HFeOSe [Pm, No. 6] was studied in revTPSS, where its net spin moment equals 0.06 μB/atom. Within DFT-LDA, FeCo2Ga [Fm-3m, No. 225] (at 6 GPa) is found to have a net spin moment of 1.21 μB/atom. In experiments on FeCo2Ga (Fm-3m) at ambient pressure, the saturation moment per atom is 1.3 μB (low temperature compared to Tc, SQUID magnetometry). MnPtSe4 [C2/m, No. 12] was studied in r2SCAN+rVV10, where its net spin moment equals 0.52 μB/atom. Within MS0, HfTa2CrC3 [R3m, No. 160] is found to have a net spin moment of 0.28 μB/atom. MnPt4Pd3 [I4/mmm, No. 139] was studied in DFT (PBEsol), where its net spin moment equals 0.58 μB/atom. Within vdW-DF-cx, AlB2-type CrB2 [P6/mmm] (+1.5% biaxial strain in the (0001) plane) is found to have a net spin moment of 0.13 μB/atom. Within DFT-LDA, C7H7Cl2CuN7 [P-1, No. 2] (at 1.5 GPa) is found to have a net spin moment of 0.04 μB/atom. Sr2CoZnO2Se2 [P3m1, No. 156] was studied in r2SCAN+rVV10, where its net spin moment equals 0.38 μB/atom. Within DFT (r2SCAN), LaFeC2 [Cc, No. 9] (using the CeFeC2 cell parameters) is found to have a net spin moment of 0.28 μB/atom. Within DFT (PBEsol), CrTa2NbN4 [R3m, No. 160] (remark: doubtful: this method may have relaxed the cell to another structure than the given one) is found to have a net spin moment of 0.03 μB/atom. SrMnIn3 [Pm-3m, No. 221] (+2% uniaxial deformation along [001], cell otherwise fixed) was studied in DFT (r2SCAN), where its net spin moment equals 0.00 μB/atom. Within DFT (PBEsol), MnB2 [Pmmn, No. 59] is found to have a net spin moment of 0.07 μB/atom. When MnB2 (AlB2 type, P6/mmm) is measured, the saturation moment per atom is 0.0833 μB (bulk magnetic measurements). Y6IrS12 [R-3] was studied in hybrid DFT (HSE06), where its net spin moment equals 0.16 μB/atom. Within HISS, RhCo7 [P-6m2, No. 187] is found to have a net spin moment of 1.85 μB/atom. Sc4CoCu3 [P4/mmm] was studied in DFT (PBEsol), where its net spin moment equals 0.04 μB/atom. EuFCl [P4/nmm, No. 129] (+2% uniaxial strain parallel to [001]) was studied in DFT (PBEsol), where its net spin moment equals 2.33 μB/atom. Within WC, VHg [Pm-3m, No. 221] (remark: not the ground state) is found to have a net spin moment of 1.03 μB/atom. Within DFT (r2SCAN), RaCrF6 [R-3m] (on the lattice of RaMoF6) is found to have a net spin moment of 0.25 μB/atom. Ti2Co4InAl [P4/mmm] was studied in OFR2, where its net spin moment equals 0.25 μB/atom. SrEuAu4Sn4 [P4mm, No. 99] was studied in DFT (PBEsol), where its net spin moment equals 0.69 μB/atom. In2CuMnS4 [Fmm2, No. 42] was studied in hybrid DFT (HSE06), where its net spin moment equals 0.55 μB/atom. Within DFT-LDA, Ru4Co5 [I4/mmm] is found to have a net spin moment of 0.15 μB/atom. SnReTe4 [C2/m] was studied in rVV10, where its net spin moment equals 0.14 μB/atom. IrIn2BiO8 [Cmmm, No. 65] (+1.6% equibiaxial strain in (001), other strain components zero) was studied in hybrid DFT (HSE06), where its net spin moment equals 0.17 μB/atom. MgMnCu4Zn2 [P4/mmm, No. 123] was studied in AM05, where its net spin moment equals 0.00 μB/atom. Ti2Nb2CrN5 [R3m, No. 160] was studied in hybrid DFT (HSE06), where its net spin moment equals 0.23 μB/atom. TiVO3 [Pm-3m, No. 221] was studied in WC (remark: not the ground state), where its net spin moment equals 0.60 μB/atom. Hf3VCo4 [P4/mmm, No. 123] was studied in HISS, where its net spin moment equals 0.63 μB/atom. AgMnTe2 [R3m] was studied in DFT-LDA (remark: not the ground state), where its net spin moment equals 0.59 μB/atom. ScMnPt2 [P4/mmm, No. 123] (-2.4% biaxial strain parallel to (001)) was studied in DFT (PBEsol), where its net spin moment equals 0.96 μB/atom. NaRuBiSbO6 [R3, No. 146] (+1.2% biaxial strain parallel to (0001)) was studied in hybrid DFT (HSE06), where its net spin moment equals 0.10 μB/atom. Within rMS-RPBEl, Ti5Rh4Co [P4/mmm] (remark: doubtful) is found to have a net spin moment of 0.08 μB/atom.